DFT results

r²SCAN predicts that La2NiPd3Al2 (P3m1) has a colour CIELAB (L*) of 76, a colour CIELAB (a*) of -2, a colour CIELAB (b*) of 8 and a colour CIELAB (C*) of 8. r²SCAN predicts that the Pt-In-Sn compound Pt6InSn (P4/mmm, No. 123) has a colour CIELAB (L*) of 85, a colour CIELAB (a*) of -5, a colour CIELAB (b*) of 4 and a colour CIELAB (C*) of 7. r²SCAN predicts that the Hf-Ag-Zn compound HfAgZn11 (C2/m, No. 12) has a colour CIELAB (L*) of 81, a colour CIELAB (a*) of 1, a colour CIELAB (b*) of -2 and a colour CIELAB (C*) of 2. r²SCAN gives epsilon-ZrH2 (I4/mmm) a colour CIELAB (L*) of 77, a colour CIELAB (a*) of 0.00, a colour CIELAB (b*) of 5 and a colour CIELAB (C*) of 5. r²SCAN predicts that the Ba-Pd-Pt-Ga compound Ba2PdPt3Ga4 (P-4m2, No. 115) has a colour CIELAB (L*) of 82, a colour CIELAB (a*) of -2, a colour CIELAB (b*) of 13 and a colour CIELAB (C*) of 14. r²SCAN gives the Sc-Rh-In-Ga compound Sc4Rh2InGa (R-3m, No. 166) a colour CIELAB (L*) of 61, a colour CIELAB (a*) of 5, a colour CIELAB (b*) of -15 and a colour CIELAB (C*) of 16. r²SCAN predicts that the Sc-Ir-Ga compound Sc3Ir2Ga3 (P-62m, No. 189) has a colour CIELAB (L*) of 80, a colour CIELAB (a*) of 3, a colour CIELAB (b*) of 6 and a colour CIELAB (C*) of 7. r²SCAN predicts that PaPt6In (P4/mmm) has a colour CIELAB (L*) of 81, a colour CIELAB (a*) of -1, a colour CIELAB (b*) of -1 and a colour CIELAB (C*) of 1. r²SCAN+rVV10 predicts that AgGeTeS (Cm, No. 8) has a colour CIELAB (L*) of 63, a colour CIELAB (a*) of 2, a colour CIELAB (b*) of -2 and a colour CIELAB (C*) of 3. r²SCAN gives the Mg-Zr-Ti compound MgZr3Ti (C2/m, No. 12) a colour CIELAB (L*) of 82, a colour CIELAB (a*) of 0.00, a colour CIELAB (b*) of 1 and a colour CIELAB (C*) of 1. r²SCAN gives the Y-Ag-Au-Zn compound YAgAu2Zn2 (P-3m1, No. 164) a colour CIELAB (L*) of 86, a colour CIELAB (a*) of -4, a colour CIELAB (b*) of 12 and a colour CIELAB (C*) of 13. r²SCAN gives hafnium titanium copper germanide (HfTiCu2Ge4) (P4mm, No. 99) a colour CIELAB (L*) of 79, a colour CIELAB (a*) of -2, a colour CIELAB (b*) of 3 and a colour CIELAB (C*) of 4.